DFT results

crystal; symmetry; system; theory; result
orthorhombic calcium dichloride; Pnnm, no. 58; -; r²SCAN and r²SCAN+rVV10; highest polar longitudinal frequency 325 cm-1
ZrS2; P63mc; -; r²SCAN+rVV10 and r²SCAN; "elastic constant (C11) 140 GPa; elastic constant (C12) 29.2 GPa; elastic constant (C13) 9.5 GPa; elastic constant (C33) 34.0 GPa; elastic constant (C44) 6.5 GPa"
CoFe2(PO4)3; R-3c; -; r²SCAN+U and HSE06; "electronic permittivity 4.14; ionic permittivity 8.70; refractive index 2.03; birefringence 0.115; reflectance below the gap 0.116; electronic polarisability 25.9 Å³ per formula unit"
Hg2CdTeSe2; Cmc21, no. 36; conduction electrons; HSE06 + spin-orbit coupling; "Seebeck coefficient at 300 K (doping 1e+18 per cm³) -111 μV/K; Seebeck coefficient at 300 K (doping 1e+19 per cm³) -39 μV/K"